Compound	Space group	System	Method	Remark	(PF/τ)_max (300 K) [×10¹⁰ W/(m K² s)]	(PF/τ)_max (600 K) [×10¹⁰ W/(m K² s)]	(PF/τ)_max (900 K) [×10¹⁰ W/(m K² s)]
monoclinic SnCa5S6	C2/m	hole transport	HSE06 + SOC	-	13	19	19
tetragonal BeGeSb2	I-42d	hole transport	r2SCAN + SOC	The undoped crystal's own electrons and holes change the coefficient by 10 μV/K or more up to 10¹⁹ per cm³ at 300 K, up to 10¹⁹ at 600 K and up to 10²⁰ at 900 K, and the second set's often at heavier doping and lower temperature too. Those values hang on the gap, and on giving electrons and holes the same relaxation time. r2SCAN usually makes a gap too narrow. HSE06 gives these bands a gap of 0.36 eV	4.3	17	36
monoclinic USrBa2O6	P21/c	hole transport	r2SCAN + SOC	-	16	20	19
tetragonal AlGaZnSe4	I-4	hole transport	r2SCAN + SOC	-	13	38	55